{"compound": "Ti4O(001)", "space_group": "Pmmm", "system": "terminated by Ti2O over 2 Ti and, on the other side, terminated by 2 Ti over 2 Ti and Ti2O2", "method": "r2SCAN", "mean surface energy [J/m²]": 2.57, "mean tensile surface stress averaged over directions [N/m]": 1.0}
{"compound": "Mg2ZnSe2S", "space_group": "Cmc21", "system": "Mg antisite on the Zn site (MgZn)", "method": "r2SCAN with HSE06 band edges", "unpaired electrons (charge +1)": 1, "unpaired electrons (charge 0)": 0.00}
{"compound": "CaMn4Al8(110)", "space_group": "I4/mmm", "system": "terminated by 2 Al over 2 Al and 2 Mn", "method": "r2SCAN", "work function [eV]": 4.19}
{"compound": "CuAl0.375Ga0.625Te2", "space_group": "I-42d", "system": "random alloy", "method": "r2SCAN+rVV10", "mean nearest neighbour distances (Al–Te) [Å]": 2.63, "mean nearest neighbour distances (Ga–Te) [Å]": 2.64}
{"compound": "CoSbS3", "space_group": "Pnma", "system": "F on S's site, site 4c at 0.28 0.25 0.21", "method": "r2SCAN with HSE06 band edges", "transition level above valence band (+1/0) [eV]": 0.60, "transition level below conduction band (+1/0) [eV]": 0.45, "transition level above valence band (0/-1) [eV]": 0.62, "transition level below conduction band (0/-1) [eV]": 0.43}
{"compound": "ScTaO4", "space_group": "Pnc2", "system": "Sc monovacancy (VSc), at the chemical potential limit most favorable to the defect", "method": "r2SCAN with HSE06 band edges", "remark": "further charges may be stable", "formation energy with Fermi level in mid gap [eV]": 2.60}
{"compound": "zinc-blende Si0.5Ge0.5", "system": "complex formed by Ga at the Si position and F at an interstitial site (Ga(Si)–F(i)), atomically ordered alloy", "method": "HSE06", "remark": "Ga_Si–F_i(0) can rearrange into a lower defect; Ga_Si–F_i can rearrange into a lower defect", "net spin moment (charge 0) [μB]": 0}
{"compound": "cubic Y2O3", "space_group": "Ia-3", "system": "Al on Y's site next to Ge on Y's site", "method": "HSE06", "remark": "the host may rearrange around Al_Y–Ge_Y(+3)", "transition level above valence band (+3/+2) [eV]": 0.41, "transition level below conduction band (+3/+2) [eV]": 5.24}
{"compound": "Gd5Y3O12(011)", "space_group": "I212121", "system": "terminated by GdO3 over GdY, GdO3 and O, from the bulk band edges", "method": "HSE06", "electron affinity [eV]": 0.27}
{"compound": "Ba3V0.2Nb1.8O8", "space_group": "R-3m", "system": "random solid solution", "method": "HSE06", "calculated band gap with spin-orbit coupling [eV]": 5.68}
{"compound": "CaGa2As2", "space_group": "R-3m", "system": "(10-11) surface, ending in Ga over As, from the bulk band edges", "method": "HSE06", "electron affinity [eV]": 2.87}
{"compound": "Ag2Ti4O9", "space_group": "C2/m", "system": "O self-interstitial (O(i))", "method": "r2SCAN with HSE06 band edges", "remark": "further charges may be stable", "transition level above valence band (+1/0) [eV]": 0.79, "transition level below conduction band (+1/0) [eV]": 2.38, "transition level above valence band (0/-2) [eV]": 1.20, "transition level below conduction band (0/-2) [eV]": 1.97}